DFT results

monoclinic Cs2AgCoI2Cl4 (C2/m, monoclinic); DFT-LDA (remark: doubtful: it includes the strain energy of another functional's geometry); energy of mixing ΔE_mix (reference states: Cs2AgCoCl6 and Cs2AgCoI6, both in space group P-3m1) 2.164 meV atom⁻¹